Calculated properties

With HSE06 hybrid DFT, we obtain for the (Se_Si–As_Si) defect complex in diamond cubic silicon [Fd-3m] (charge-state-specific ground-state geometry) a transition level above the valence band top at a hydrostatic volume change of -1.5% (+1/0) of 0.976 eV, a transition level above the valence band top at a hydrostatic volume change of +1.5% (+1/0) of 0.996 eV, a transition level above the valence band top at -2% biaxial strain in the (001) plane in the most favourable orientation (+1/0) of 0.832 eV, a transition level above the valence band top at +2% biaxial strain in the (001) plane in the most favourable orientation (+1/0) of 0.785 eV, a transition level above the valence band top at -1% strain under uniaxial stress along [110] in the most favourable orientation (+1/0) of 0.912 eV and a transition level above the valence band top at +1% strain under uniaxial stress along [110] in the most favourable orientation (+1/0) of 0.963 eV.
Calculations on a pair made of a vanadium dopant on a Si site and a P dopant on a C site in 4H-silicon carbide (charge-state-specific ground-state geometry) with HSE06 hybrid DFT (remark: not checked against measurements) yield a transition level above the valence band top at a hydrostatic volume change of -1.5% (+1/0) of 1.586 eV, a transition level above the valence band top at a hydrostatic volume change of +1.5% (+1/0) of 1.503 eV, a transition level above the valence band top at -2% biaxial strain in the (001) plane (+1/0) of 1.519 eV, a transition level above the valence band top at +2% biaxial strain in the (001) plane (+1/0) of 1.382 eV, a transition level above the valence band top at -1% strain under uniaxial stress along [100] in the most favourable orientation (+1/0) of 1.490 eV and a transition level above the valence band top at +1% strain under uniaxial stress along [100] in the most favourable orientation (+1/0) of 1.495 eV.